Calculated properties

transition-state theory on rev-vdW-DF2//r²SCAN+rVV10 predicts that MoCl5 adsorbed on a full inhibitor layer of (dimethylamino)trimethylsilane (bound by SiMe3(NMe2) → SiC5H14N* + ½ H2; 2.0 per nm²) on clean (100) facet of Cu (slab cell with a surface area of 1.01 nm²) (remark: not checked against measurements; the adsorbed precursor is ionized, so this holds only at about one per cell; with estimated vibrations) has an Arrhenius activation energy E_a,des for desorption of the intact molecule, T = 400 °C of 1.30 eV, a base-10 logarithm of the rate constant for desorption of the intact molecule in s⁻¹ at 250 °C of 4.3, a base-10 logarithm of the rate constant for desorption of the intact molecule in s⁻¹ at 400 °C of 7.1 and a base-10 logarithm of the rate constant for desorption of the intact molecule in s⁻¹ at 550 °C of 8.8.
transition-state theory on HSE06-D3(BJ)//r²SCAN+rVV10 predicts that the reaction Hf(NMe2)4 → HfC8H24N4(H)* (in which the surface's O-H bond parts, with what it took from the surface in brackets; Hf(NMe2)4 = tetrakis(dimethylamido)hafnium) at a full inhibitor layer of pinacolborane (bound by HBpin + H* → BC6H12O2* + H2; 3.3 per nm²) on amorphous HfO2 with 6.7×10¹⁴ OH/cm² (10 Pa gas pressure, 1.19 nm² cell) (remark: not checked against measurements; a higher saddle may lie on the way; one patch of a glass that a learned potential made; the product can fall back, so it assumes a further step that takes 1 s; with estimated vibrations) has a log10 of the net turnover frequency in s⁻¹ at 150 °C, neglecting competing reactions of -42.8, a log10 of the net turnover frequency in s⁻¹ at 250 °C, neglecting competing reactions of -38.6 and a log10 of the net turnover frequency in s⁻¹ at 350 °C, neglecting competing reactions of -35.7.
transition-state theory on rev-vdW-DF2//r²SCAN+rVV10 predicts that the reaction Hf(NMe2)4 → Hf(NMe2)3* + NMe2* (Hf(NMe2)4 = tetrakis(dimethylamido)hafnium) at a full inhibitor layer of imidazole (bound by imidazole → C3H3N2* + ½ H2; 6.1 per nm²) on clean (110) facet of W (10 Pa gas pressure, 1.48 nm² cell) (remark: not checked against measurements; from a constrained structure, not a true saddle; with estimated vibrations) has a log10[k(250 °C)/s⁻¹] for the adsorbed precursor state reacting of -46.4.
transition-state theory on rev-vdW-DF2//r²SCAN+rVV10 gives the reaction Ru(cymene)(chd) → Ru(cymene)* + chd* (Ru(cymene)(chd) = (1,3-cyclohexadiene)(p-cymene)ruthenium) at a full inhibitor layer of acetic acid (bound by AcOH → C2H3O2* + ½ H2; 5.6 per nm²) on clean (100) surface of TiN (10 Pa gas pressure, 1.78 nm² cell) (remark: not checked against measurements; a surface atom is drawn up, over an unknown barrier; from a constrained structure, not a true saddle; its electronic state is in doubt; the inhibitors move aside, over an unknown barrier; with estimated vibrations) a log10[k(250 °C)/s⁻¹] for the adsorbed precursor state reacting of -53.4.
rev-vdW-DF2//r²SCAN+rVV10 predicts that the reaction CoCp2 → C10H9Co* + H* (by C-H scission; CoCp2 = bis(cyclopentadienyl)cobalt) at a full inhibitor layer of (dimethylamino)trimethylsilane (bound by SiMe3(NMe2) → SiC5H14N* + ½ H2; 1.9 per nm²) on bare Ru(0001) (1.57 nm² cell) (remark: not checked against measurements; the inhibitors move aside, over an unknown barrier) has a reaction energy before product desorption, relative to the separated reactants of -0.79 eV.
r²SCAN+rVV10 predicts that the reaction O-H* + MoCl5 → O-MoCl4* + HCl at a full inhibitor layer of octylphosphonic acid (bound by OctPO3H2 + OH* → PC8H18O3* + H2O; 4.1 per nm²), less one molecule per cell, on amorphous SiO2 with 4.1×10¹⁴ OH/cm² (slab cell with a surface area of 1.45 nm²) (remark: an unconfirmed saddle; one patch of a glass that a learned potential made; the reference layer relaxed to a lower form; the slab has a lower form) has a Bader net atomic charge of the reacting O at the saddle point of -1.43 e, a Bader net atomic charge of the reacting H at the saddle point of 0.50 e, a Bader net atomic charge of the reacting Mo at the saddle point of 2.25 e and a Bader net atomic charge of the reacting Cl at the saddle point of -0.54 e.